DFT results

r²SCAN+rVV10 gives an I atom (bonded to 3 Cu of the surface; one of 2 alike) of reacted I2 (split into 2 × I (on Cu)) on bare Cu(111) surface (surface coverage 1.14 nm⁻²) (remark: other products may be lower) a shortest bond length I-Cu (to the surface) of 2.65 Å, a longest bond length I-Cu (to the surface) of 2.66 Å and a height above the adsorbate-free surface's top heavy atom of 2.2 Å.